Simulation summary

[PET-OMat-S (machine-learned potential)] Si3C in P-4m2, neutral C vacancy, 32-atom cell, Si-rich: energy of formation = 1.98 eV
[PBEsol] Na2Se in I4/mmm: G_VRH = 15.20 GPa, modulus of elasticity (Hill average) = 38.00 GPa
[PBE+D3] wurtzite gallium nitride(101̄0) surface, film thickness 11.2 Å (remark: doubtful: it includes the strain energy of another functional's geometry): E_surf = 1.92 J m⁻²
[SevenNet-l3i5 (machine-learned potential)] cotunnite-type strontium hydride(001) surface in Pnma, no. 62, film thickness 18.0 Å: E_surf = 0.44 J m⁻²